DFT results

Task: estimate the r²SCAN result for Mg2 O4 Si1 [I4̄2d] (3 GPa).
Answer: calculated Eg 5.74 eV
Measurements on Mg2 O4 Si1 (forsterite, Pnma) at ambient pressure find a band gap of 8.7 eV (300 K, normal-incidence specular reflectance).

Task: estimate the rVV10 result for S4 Sc2 Sn1 [R3̄m] (at the lattice parameters of Sc₂GeS₄).
Answer: calculated Eg 0.00 eV

Q: What does AM05 give for C1 N1 Nb2 Ta2 [P3m1] (+1% (112̄0) biaxial strain)?
A: The calculated Eg is 0.00 eV.

Q: What does LDA give for LiNbO3-type MgTiO3 [R3c] (+1% uniaxial strain along [11-20])?
A: The calculated Eg is 3.45 eV.
In experiments on unstrained MgTiO3 (geikielite, R-3), the band gap is 3.7 eV.

Q: What does HSE06 give for Mg1 Se2 Te3 Zn4 [I4̄m2] (+1.2% uniaxial deformation along [001])?
A: The calculated Eg is 2.05 eV.

Q: What does HSE06 give for Co4Rh [I4/m] (+2% biaxial strain in the (001) plane)?
A: The calculated Eg is 0.00 eV.

Q: What does GGA-PBEsol give for Ba2RuZnO6 [Fm-3m] (-1% uniaxial strain along [111]) (remark: not the ground state)?
A: The calculated Eg is 0.00 eV.

Task: estimate the HSE06 result for Al1 Nb1 W2 [P4₂/mmc].
Answer: calculated Eg 0.00 eV

Q: What does LDA give for Al1 Ga2 N4 Sc1 [P3m1]?
A: The calculated Eg is 2.70 eV.

Task: estimate the LDA result for Cu1 O1 Sc2 [R3m] (+1.5% (0001) biaxial strain).
Answer: calculated Eg 0.00 eV

Q: What does GGA-PBEsol give for As1 Mg2 P7 [P1] (+2% (001) biaxial strain)?
A: The calculated Eg is 0.32 eV.

Task: estimate the HISS+SOC result for In5 P4 Sb1 [Imm2].
Answer: calculated Eg 1.01 eV